rutile TiO₂(110), clean surface, reaction TiCl4 → TiCl3* + Cl* (dissociative adsorption), 1.15 nm² slab cell by r²SCAN+rVV10 (remark: sensitive to the slab's thickness) => ZPE contribution to the adsorption energy of the precursor state before reaction 0.02 eV, zero-point correction to ΔE_rxn, from the separated reactants to the product 0.01 eV
amorphous SiO2 with 4.1 OH per nm², band of the Si-O stretch of OH bonded to Si (mixed with the bend of OH bonded to Si; motion of the slab's own bonds; the higher in wavenumber of 2 such; one mode per cell) at the reacting site before the step O-H* + O-SiCl3* → (O)2SiCl2* + HCl (earlier: SiCl4 binds at O-H and loses Cl as HCl), 1.5 nm² cell by r²SCAN+rVV10 (remark: such values missed their lab check in r2SCAN+rVV10; one small patch, and a learned potential made the glass) => harmonic frequency ω 1035 1/cm
theta-Al2O3 in C2/m, vacancy of O next to interstitial H, charge 0, spin 1/2, on the O site with 3 Al at a mean 1.79 Å, about Cs symmetry, nucleus: O with 4 Al at 1.80 to 2.01 Å, 3.43 Å from the atom with the most spin, mean of 2 alike by HSE06 (remark: this charge is never the stable one) => ¹⁷O Fermi contact term -12.7 MHz, anisotropic ¹⁷O hyperfine coupling constant b (A∥ = a + 2b) -2.02 MHz, ¹⁷O quadrupole coupling constant -1.15 MHz, quadrupolar asymmetry parameter η_Q 0.33, atomic spin population (Voronoi partitioning) 0.013 electrons, s-orbital spin population in the atom's PAW sphere 0.001 electrons
reaction Si2H6* → 2 SiH3* on Ni-terminated δ-Ni2Si(100) (axes b < a < c) precovered with 2.9 PF3 per nm², simulation cell of 1.05 nm² in the surface plane by r²SCAN+rVV10//rev-vdW-DF2 (remark: the same calculation in rev-vdW-DF2 missed its lab check on clean surfaces' barriers; the barrier may be too high, as the path starts above the reactants' lowest state; the saddle has no imaginary mode on a rigid slab; the layer rearranges into a higher form than its reference, and a lower one may exist; the barrier may be too low, as DFT didn't follow the whole path; an earlier saddle may be higher) => apparent activation energy relative to the gas-phase reactant -2.21 eV
monoclinic HfO₂, vacancy–H complex (V_{Hf}–Hᵢ), total magnetic moment 0 μB for q = +1 and 1 μB for q = 0, metastable configuration at q = +1 by HISS + one-dimensional multiphonon theory with HSE06 coupling (remark: may be a broken-symmetry spin state; the host also self-traps holes; from an extrapolated curve; near or past the s-wave limit, so it only shows fast capture; such values missed their lab check badly, and real capture can be far faster) => hole trapping cross-section at room temperature, direct multiphonon mechanism, trap charge 0 before capture 8.3e-15 cm²
amorphous In-Ga-Zn oxide (In:Ga:Zn = 3:2:1), In atom (bonded to 5 O; 3.94 Å from the defect) at an O vacancy holding one H (charge -1; as H on metal; the missing O was bonded to 2 In, 1 Ga and 1 Zn; nearest metals Ga at 1.6 Å, In at 2.1 Å, In at 2.2 Å, Zn at 2.9 Å and Zn at 3.0 Å) by r2SCAN (remark: such values missed their lab check, which had only other elements; a learned potential made the glass; it may ionize in a larger cell; metals trap two of the electrons, and in HSE06 such forms are almost never as stable as charge +1) => ¹¹⁵In nuclear quadrupole coupling constant (C_Q) 198 MHz, η_Q 0.57
Ru substituting for one Si atom in the top layer of Si/Ti-terminated TiSi(210), axes b < c < a by rev-vdW-DF2 (remark: this method missed its lab check on pure metals) => substitution energy of Ru for Si relative to bulk Ru and bulk Si 1.66 eV, solute segregation energy (zero at the corresponding site 5.0 Å deep, negative where this site is more stable) 0.14 eV
ZrHfO₄ in Pc, C–Ti complex (C_{O}–Ti_{Hf}), ordered phase of the alloy, minimum-energy defect configuration at each q by HSE06 (remark: not checked against measurements) => lowest principal value of the elastic dipole tensor for q = -2, E_F = E_VBM (positive = expansive) 0.1 eV, intermediate principal value of the elastic dipole tensor (positive = expansive) for charge state -2, Fermi level at the VBM 7.0 eV, maximum eigenvalue of the elastic dipole tensor P_ij for q = -2 and E_F = E_VBM (positive = expansive) 10.6 eV
germanium (100) surface (2×1) whose dimers each carry one hydrogen atom and one SH group, with all the groups on the same side of the row, F atom (in F5W; bonded to W; F-W 1.89 Å) of the adsorbed product of the step S-H* + WF6 → S-WF5* + HF, adsorbate coverage of 0.78 per nm² by r²SCAN ΔSCF on r²SCAN+rVV10 geometries (remark: not checked against measurements; the product may have lower forms; less sure, as electrons probably drifted into a level that the hole pulls down) => F 1s binding energy minus that of F bonded to W in gaseous WF₆ -4.01 eV, final-state component ΔE_final of the F 1s shift from F bonded to W in WF₆ gas -2.41 eV
β-Si₃N₄(0001) surface with 6.0 NH₂/nm² and 6.0 NH/nm², reaction N-WCl4* + N2H4 → N-WCl3(NHNH2)* + HCl (co-reactant's ligand exchange; following N-H* + WCl5 → N-WCl4* + HCl; the grafted W is bonded to one N of the surface; one surface proton has also moved), 1.50 nm² slab cell by transition-state theory on HSE06-D3(BJ)//r²SCAN+rVV10 (remark: r2SCAN+rVV10 missed its lab check on barriers; a lower path may exist; the products lie above the transition state) => common logarithm of the barrier-crossing frequency per free site, in s⁻¹, from the gas at 1 Torr and 200 °C 0.2, common logarithm of the barrier-crossing frequency per free site, in s⁻¹, from the gas at 1 Torr and 300 °C 0.6, common logarithm of the barrier-crossing frequency per free site, in s⁻¹, from the gas at 1 Torr and 400 °C 0.8, log10 of the rate coefficient in s⁻¹ for crossing the barrier out of the adsorbed state at 100 °C -1.0, log10 of the rate coefficient in s⁻¹ for crossing the barrier out of the adsorbed state at 200 °C 2.1, log10 of the rate coefficient in s⁻¹ for crossing the barrier out of the adsorbed state at 300 °C 4.1
short-circuited Re(0001)/wurtzite Ga₀.₆₇Sc₀.₃₃N(0001)/Re(0001) capacitor, thickness: 8 cation planes, alloy ordering: zigzag chains of the minority cation, electrodes: hcp Re strained to the film, domain state: single by r²SCAN+rVV10 (remark: not checked against measurements; an interface reacted) => out-of-plane polarization change ΔP_z from the layered hexagonal phase to the film-center structure at zero field 115.7 μC/cm2, electric flux density at the center of the film 116.1 μC/cm2, out-of-plane lattice strain in the center of the film relative to bulk under the same in-plane strain 0.3 %
amorphous InGaZnO₄ surface with an OH density of 6.9 nm⁻², etch step *Zn + *OH + HF(g) + NH3(g) → *Zn-F + H2O(g) + NH3(g) (HF turning OH into H2O, with NH3 as the proton's relay, with its F going to Zn), lateral cell area of 1.16 nm² by RPBE//r²SCAN+rVV10 (remark: not checked against measurements; one patch of a glass that a learned potential made; the surface is metastable, as it has a lower form) => total co-adsorption energy of the two molecules in the initial state, negative for binding -0.44 eV, reaction energy from the separated reactants to the separated products 0.29 eV, energy of the separated products relative to the separated reactants, at the most favourable site found -0.33 eV
4H-SiC, pair made of a substitutional vanadium impurity at the Si site and the Si vacancy, 4H polytype, charge -1, spin 1, on the hexagonal site of Si and the quasi-cubic site of Si, about Cs symmetry, nucleus: V with 4 C at 1.77 to 2.01 Å, part of the defect, 3.1 Å from the atom with the most spin by r²SCAN on HSE06 geometries => atomic spin population (Voronoi partitioning) -0.059 electrons
GaN, Li–Si complex (Li_{Ga}–Si_{Ga}), charge +1, spin 1, about C1 symmetry, nucleus: N with 3 Ga at 1.94 to 1.95 Å and 1 Li at 2.31 Å, with the most spin, mean of 2 alike by HSE06 => atomic p spin population ρ_p (PAW sphere) 0.504 electrons
Nb4N3 in I4/mmm, interstitial F, another low site, F next to 6 Nb and 12 N, 2.07 Å from the nearest ideal Nb site by r²SCAN+rVV10 on rescaled r²SCAN geometries (remark: not checked against measurements; the lowest interstitial has a host atom off its site, which may take a high barrier to reach) => ZPE-uncorrected site energy measured from the r2SCAN-preferred fluorine site (coordination of 6 Nb and 6 N, host nitrogen displaced off the lattice sites) 0.15 eV
MgO, substitutional Pt impurity at the Mg site (Pt_{Mg}), net magnetization 1 μB (q = +1), 2 μB (q = 0) by HISS => mass-weighted displacement ΔQ between charge states +1 and 0 1.66 amu^½ Å, maximum ionic displacement between the +1 and 0 charge states 0.17 Å